a-InGaZnO$_4$ (cooling rate 3 K/ps), O atom (bonded to 1 In, 1 Ga and 2 Zn; 2.49 Å from the defect) at interstitial H (charge -1; as H on metal; nearest metals Zn at 1.7 Å, In at 2.0 Å, Ga at 2.4 Å, Zn at 3.0 Å and Ga at 3.1 Å); r2SCAN meta-GGA (remark: not checked against measurements; a learned potential made the glass; usually not the lowest form at this charge; without the cell's charged background, about 0.2 eV higher per unit of positive charge; with the core hole its sign may differ); O 1s XPS binding energy shift (initial-state approximation) referenced to the mean of all O sites in the defect-free film: 0.77 eV; initial-state contribution to the O 1s binding energy shift, referenced to the same atom with no defect present: -0.30 eV